Calculated properties

formula  symmetry  case  theory  volume [Å³/atom]
IrRhSi2  P21/m  +0.5% biaxial strain in the (010) plane  r²SCAN  13.9
NiPtMoMn  Pmmm  -  MACE-MPA-0 (machine-learned potential)  13.6
CoPt2W  Cmcm  -  MACE-MPA-0 (machine-learned potential)  14.3
ZrGdSb  I4/mmm  under 4 GPa  PET-OMat-S (machine-learned potential)  24.8